Computed values

compound; symmetry; system; method; result
rhombohedral Mo₂Ru₅ intermetallic; R3̄m; (112̄0) slab, 4.0 Å film; r²SCAN; mean density of states in a window of roughly ±0.2 eV centred on EF 1.309 states/eV per atom
orthorhombic MoCo₂ intermetallic; Cmcm; (001) slab, 4.1 Å film; GGA-PBEsol; "mean density of states in a window of roughly ±0.2 eV centred on EF 1.248 states/eV per atom; near-EF spin polarization -12.47 %; largest local magnetic moment (spin contribution) 0.885 Bohr magnetons"
monoclinic Zr₂IrZn intermetallic; P2₁/m; (100) slab, 10.1 Å film; SG4; mean density of states in a window of roughly ±0.2 eV centred on EF 0.814 states/eV per atom
tetragonal SrRhGa₃ intermetallic; I4mm; (100) slab, 10.8 Å film; GGA-PBEsol; mean density of states in a window of roughly ±0.2 eV centred on EF 0.532 states/eV per atom
monoclinic Hf₃VSe₆Te₂; Pm; ultrathin sheet, 2 layers; r²SCAN; "mean density of states in a window of roughly ±0.2 eV centred on EF 0.279 states/eV per atom; near-EF spin polarization 60.55 %; largest local magnetic moment (spin contribution) 1.621 Bohr magnetons"
tetragonal ScPtPdZn intermetallic; I4̄m2; (100) slab, 4.1 Å film; r²SCAN; mean density of states in a window of roughly ±0.2 eV centred on EF 0.429 states/eV per atom
monoclinic Ag₂Al intermetallic; C2/m; (100) slab, 19.8 Å film; GGA-PBEsol; mean density of states in a window of roughly ±0.2 eV centred on EF 0.292 states/eV per atom
BaAuAl2Ge; I4mm; -; r2SCAN+SOC; mean density of states in a window of roughly ±0.2 eV centred on EF 0.274 states/eV per atom